First-principles data

According to r²SCAN, Y6SnP2Se3 (C2/m) has a color coordinate L* of 60, a CIELAB red-green coordinate a* of 2, a CIELAB b* of 1 and a chroma (C*_ab) of 2.

At the r²SCAN level, Ba2AuIn (P4/mmm) shows a color coordinate L* of 74, a CIELAB red-green coordinate a* of 4, a CIELAB b* of 10 and a chroma (C*_ab) of 11.

At the r²SCAN level, MgAu6Ge (P4/mmm) shows a color coordinate L* of 85, a CIELAB red-green coordinate a* of 1, a CIELAB b* of 10 and a chroma (C*_ab) of 10.

According to r²SCAN, Sr2PtZn4Ga3 (P-4m2) has a color coordinate L* of 84, a CIELAB red-green coordinate a* of -6, a CIELAB b* of 7 and a chroma (C*_ab) of 9.